DFT results

crystal  system  method  remark  ¹⁷O quadrupole coupling C_Q (eQV_zz/h) [MHz]
amorphous 1:1:2 indium-gallium-zinc oxide  O atom (bonded to 2 In and 2 Zn; 2.90 Å from the defect) at an O vacancy with one H 3.4 Å away (charge -1; as H on metal; the missing O was bonded to 1 Ga and 3 Zn; the metals nearest to the vacant site are Zn at 1.5 Å, Ga at 1.6 Å, Zn at 2.8 Å, Zn at 3.3 Å and Zn at 3.4 Å)  HSE06 on r2SCAN geometries  such values missed their lab check; a learned potential made the glass; metals trap two of the electrons, and in HSE06 such forms are almost never as stable as charge +1  2.12